First-principles data

Compound, Space group, System, Method, Result
Ag1 B1 Hg2 S4, Pmn2_1, -, an optimally tuned hybrid (PBE-based), tuned short-range exact-exchange admixture 24.1 %; Wannier spread Ω of the orbital used for tuning 2.26 Å²
Mn2 O6 W1, P4_2/mnm, -, r²SCAN+U, density ρ 6.65 g/cm^3; energy relative to the most stable decomposition products 29 meV/atom
Ga1 I4 In1, Pnna, -, r²SCAN+rVV10, heat of formation -0.56 eV per atom
Fe4BAs2, I4/mcm, compare: mixture, RPBE, V_RPBE 12.36 Å3/atom; RPBE formation energy -0.120 eV per atom; maximum local magnetic moment (RPBE) 2.05 μ_B